Calculated properties

crystal & space group & case & method & remark & magnetic moment [μB per atom] \\
\hline
RuCs₄O₄ & C2/m, No. 12 & - & DFT (LDA) & - & 0.22 \\
MoNbV₂Te₈ & Pmm2, No. 25 & - & rVV10 & - & 0.15 \\
Cu₄AgCo (110) & P4mm, No. 99 & 7.3 Å thick & WC & - & 0.27 \\
CuCo₃Nb₂ (110) & Ama2, No. 40 & 8.5 Å thick & hybrid DFT (HSE06) & - & 0.94 \\
CoTa (10-10) & P6₃/mmc, No. 194 & 4.3 Å thick & PBEsol+SOC & - & 0.44 \\
ZnCo₄Hf₅ (110) & P4/mmm, No. 123 & 4.4 Å thick & HISS & - & 0.02 \\
Rh₄Fe (101) & I4/mmm, No. 139 & 7.9 Å thick & DFT-PBEsol & not the ground state & 0.53 \\
ordered TaCo₆Al₀.₅Ga₀.₅ & I4/mmm, No. 139 & - & AM05 & - & 0.67 \\